Computed values

Formula, Case, Theory, Remark, "Infrared intensity (per cell, field normal to the surface) [km/mol]"
α-cristobalite SiO2(101) surface with 4.9 single silanol groups per nm², "band of the bend of OH bonded to Si (mixed with the Si-O stretch of OH bonded to Si; motion of the slab's own bonds; 3 modes per cell) at the reacting site before the step O-H* + Si(nPr)(OMe)3 → O-Si(OMe)3* + C3H8, 1.6 nm² cell", r2SCAN+rVV10, not checked against measurements, 8.2